Calculated properties

DFT (r2SCAN) gives scheelite SrWO4 in I41/a (+1.5% uniaxial strain along [110]) (remark: doubtful) an orientationally averaged effective hole mass (harmonic average) of 2.475 m_e. DFT (r2SCAN) predicts that Cu₄ZnCdSi₂S₄Se₄ in P1 (-0.5% uniaxial strain along [010]) has an orientationally averaged effective hole mass (harmonic average) of 0.487 m_e, an elastic strain energy of 0.163 meV per atom and a longitudinal stress in uniaxial tension (+) or compression (−) of -0.429 GPa. r2SCAN+rVV10 predicts that ScHOSe in Cmc21 has an orientationally averaged effective hole mass (harmonic average) of 0.738 m_e. DFT (r2SCAN) predicts that MgHg₂ZnTe₄ in P3m1 has an orientationally averaged effective hole mass (harmonic average) of 0.148 m_e. hybrid DFT (HSE06) gives NaSc₂SbO₆ in R3 (on the lattice of NaSc2BiO6) (remark: doubtful) an orientationally averaged effective hole mass (harmonic average) of 7.976 m_e. DFT (r2SCAN) gives Cs2Na3Br5 in C2/m (remark: doubtful) an orientationally averaged effective hole mass (harmonic average) of 1.576 m_e. DFT (LDA) gives C₇H₈O₂Te in P1̄ (at 4 GPa) an orientationally averaged effective hole mass (harmonic average) of 1.373 m_e. DFT (r2SCAN) predicts that Cs₃AuGe₄ in Pmmn (-0.5% uniaxial strain along [010]) (remark: doubtful) has an orientationally averaged effective hole mass (harmonic average) of 0.468 m_e. r2SCAN-L predicts that C₁₀H₄Br₄N₂ in Cc has an orientationally averaged effective hole mass (harmonic average) of 6.289 m_e. DFT-PBEsol gives AlGaTeSSe in Pc (+3.38% shear strain between [100] and [010]) an orientationally averaged effective hole mass (harmonic average) of 0.472 m_e, an elastic strain energy of 2.313 meV per atom and a shearing stress of 0.782 GPa. DFT (r2SCAN) gives HgPbSe in P3m1 an orientationally averaged effective hole mass (harmonic average) of 0.636 m_e, a Hill shear modulus of 8.24 GPa, a Young's modulus E in the Hill approximation of 21.83 GPa, a single-crystal elastic constant C11 of 45.84 GPa and a single-crystal elastic constant C12 of 20.15 GPa. HSE06+D3(BJ) gives C₄H₄N₈ in P2₁/c (at 2 GPa) (remark: doubtful) an orientationally averaged effective hole mass (harmonic average) of 3.454 m_e. WC predicts that orthorhombic tridymite (SiO2) in C2221 (remark: doubtful) has an orientationally averaged effective hole mass (harmonic average) of 2.540 m_e. r2SCAN+D3(BJ) gives C₄H₈N₂O₂Se in P1̄ (-1.5% uniaxial strain along [010]) (remark: doubtful) an orientationally averaged effective hole mass (harmonic average) of 3.549 m_e. MS1 gives Li₄Sc₃InTe₈ in C2/m (remark: doubtful: the gap is so narrow that the bands may be inverted) an orientationally averaged effective hole mass (harmonic average) of 0.307 m_e. DFT (r2SCAN) predicts that B₆As₅Sb in Cm (+2% biaxial strain in the (001) plane, other dimensions held) has an orientationally averaged effective hole mass (harmonic average) of 0.233 m_e, an elastic strain energy of 11.55 meV per atom and a mean biaxial stress (tension positive) of 6.211 GPa.